DFT results

Calculations on an H atom (neighbours Ga at 1.68 Å (which has 3 O), Zn at 1.73 Å (3 O); nearest O at 2.62 and 2.77 Å) at an O vacancy with one H 4.0 Å away (charge -1; as H on metal; the missing O was bonded to 1 Ga and 2 Zn; the metals nearest to the vacant site are Zn at 1.4 Å, Zn at 1.7 Å, Ga at 2.1 Å, Ga at 3.1 Å and Zn at 3.2 Å) in amorphous Ga-Zn oxide (Ga:Zn = 1:2) with r²SCAN (remark: such values missed their lab check, which had only other elements; a learned potential made the glass; metals trap two of the electrons, and in HSE06 such forms are almost never as stable as charge +1) yield a quadrupole coupling C_Q of ²H of 0.073 MHz and a field-gradient asymmetry η of 0.24. Calculations on an H atom (of a hydroxyl; nearest O at 0.966 and 2.21 Å; its O has Zn at 1.99 Å (which has 4 O), Zn at 1.99 Å (4 O), Zn at 2.03 Å (4 O)) at an O vacancy holding two H (charge +2; as one H on metal and a hydroxyl; the missing O was bonded to 2 Ga and 1 Zn; nearest metals Ga at 1.7 Å, Zn at 2.0 Å, Ga at 2.9 Å, Zn at 3.0 Å and Ga at 3.3 Å) in amorphous ternary oxide containing gallium and zinc in a mole ratio of 1 to 5 with r²SCAN (remark: such values missed their lab check, which had only other elements; a learned potential made the glass) yield a quadrupole coupling C_Q of ²H of 0.299 MHz and a field-gradient asymmetry η of 0.01. With LAK on r2SCAN geometries, we obtain for an H atom (neighbours In at 1.76 Å (which has 4 O); nearest O at 2.60 and 2.62 Å) at an O vacancy holding two H (charge 0; as two H on metals; the missing O was bonded to 2 In and 2 Zn; nearest metals In at 2.0 Å, Zn at 2.0 Å, Zn at 2.2 Å, In at 2.7 Å and Ga at 3.3 Å) in amorphous InGaZnO4 (cooled at 3 K/ps) (remark: such values missed their lab check, which had only other elements; a learned potential made the glass) a quadrupole coupling C_Q of ²H of 0.054 MHz and a field-gradient asymmetry η of 0.23. Calculations on an H atom (neighbours Ga at 1.63 Å (which has 3 O), Zn at 1.83 Å (4 O); nearest O at 2.59 and 2.61 Å) at an O vacancy holding one H (charge -1; as H on metal; the missing O was bonded to 1 In, 1 Ga and 1 Zn; nearest metals Zn at 1.9 Å, Ga at 1.9 Å, In at 2.2 Å, Ga at 3.2 Å and In at 3.7 Å) in non-crystalline In–Ga–Zn oxide with [In]:[Ga]:[Zn] = 3:2:1 with r²SCAN (remark: such values missed their lab check, which had only other elements; a learned potential made the glass; metals trap two of the electrons, and in HSE06 such forms are almost never as stable as charge +1) yield a quadrupole coupling C_Q of ²H of 0.074 MHz and a field-gradient asymmetry η of 0.11.